First-principles data

We ran r2SCAN meta-GGA on one nitrogen atom captured by a single vacancy in cubic Pt (Fm-3m) (N next to 4 Pt) (remark: run without spin, though r2SCAN would give the crystal moments) and found that its shortest N-Pt distance is 1.93 Å, its distance of N from the nearest ideal Pt site (an occupied one) is 1.64 Å and its distance of N from the nearest vacated Pt site is 4.2 Å.